{"compound": "Ca2Ru2O7 (calcium ruthenium oxide)", "space_group": "Fd-3m", "method": "DFT-r2SCAN", "distance to the next valence band of its spin [eV]": 0.00}
{"compound": "BO3Rb2", "space_group": "P63/mmc", "method": "DFT-r2SCAN", "distance to the next valence band of its spin [eV]": 0.00}
{"compound": "FeO7P2", "space_group": "C2/m", "method": "r2SCAN+U", "distance to the next valence band of its spin [eV]": 0.03}
{"compound": "BaAgZnF7 (barium silver zinc fluoride)", "space_group": "P21/c", "method": "DFT-r2SCAN", "distance to the next valence band of its spin [eV]": 0.00}
{"compound": "BiMoNaO8Re", "space_group": "I-4", "method": "r2SCAN+U", "distance to the next valence band of its spin [eV]": 2.62}
{"compound": "RhRuF6 (rhodium ruthenium fluoride)", "space_group": "P312", "method": "DFT-r2SCAN", "distance to the next valence band of its spin [eV]": 0.01}
{"compound": "In2Cr2TiS6 (indium chromium titanium sulfide)", "space_group": "C2/m", "method": "DFT-r2SCAN", "distance to the next valence band of its spin [eV]": 0.66}
{"compound": "Ba3LuCrS6 (barium lutetium chromium sulfide)", "space_group": "R-3c", "method": "r2SCAN+rVV10", "distance to the next valence band of its spin [eV]": 0.00}
{"compound": "Sr4Mn3O10 (strontium manganese oxide)", "space_group": "I4/mmm", "method": "r2SCAN+U", "distance to the next valence band of its spin [eV]": 0.02}
{"compound": "LaTi11O20 (lanthanum titanium oxide)", "space_group": "P-1", "method": "r2SCAN+U", "distance to the next valence band of its spin [eV]": 0.00}
{"compound": "Ba3O5P2U2", "space_group": "I4/mmm", "method": "DFT-r2SCAN", "distance to the next valence band of its spin [eV]": 0.00}
{"compound": "BiMnGeO5", "space_group": "C2/c", "method": "r2SCAN+U", "distance to the next valence band of its spin [eV]": 0.00}
{"compound": "Ba3Cl2O5Re", "space_group": "Cmcm", "method": "DFT-r2SCAN", "distance to the next valence band of its spin [eV]": 0.00}
{"compound": "NaBiMn2Cl8", "space_group": "P2/m", "method": "r2SCAN+U+rVV10", "distance to the next valence band of its spin [eV]": 0.00}
{"compound": "GeMnOSe", "space_group": "P4/nmm", "method": "r2SCAN+rVV10", "distance to the next valence band of its spin [eV]": 0.27}
{"compound": "PbHgPuBr6 (lead mercury plutonium bromide)", "space_group": "P312", "method": "r2SCAN+rVV10", "distance to the next valence band of its spin [eV]": 0.11}
{"compound": "Sr4FeMoO8 (strontium iron molybdenum oxide)", "space_group": "C2/m", "method": "r2SCAN+U", "distance to the next valence band of its spin [eV]": 0.56}
{"compound": "Ca2TiWO6 (calcium titanium tungsten oxide)", "space_group": "P-1", "method": "r2SCAN+U", "distance to the next valence band of its spin [eV]": 0.00}
{"compound": "F7GePu", "space_group": "P21", "method": "DFT-r2SCAN", "distance to the next valence band of its spin [eV]": 0.00}
{"compound": "Ba3NiO9Sb2", "space_group": "P63/mmc", "method": "r2SCAN+U", "distance to the next valence band of its spin [eV]": 0.00}
{"compound": "Ca7CrN6 (calcium chromium nitride)", "space_group": "Pbcn", "method": "DFT-r2SCAN", "distance to the next valence band of its spin [eV]": 0.03}
{"compound": "Bi2NiTiO6 (bismuth nickel titanium oxide)", "space_group": "R3", "method": "r2SCAN+U", "distance to the next valence band of its spin [eV]": 0.08}
{"compound": "KTl3U2Te6 (potassium thallium uranium telluride)", "space_group": "C2/m", "method": "r2SCAN+rVV10", "distance to the next valence band of its spin [eV]": 0.03}
{"compound": "FrNiI3 (francium nickel iodide)", "space_group": "P63/mmc", "method": "r2SCAN+U+rVV10", "distance to the next valence band of its spin [eV]": 0.04}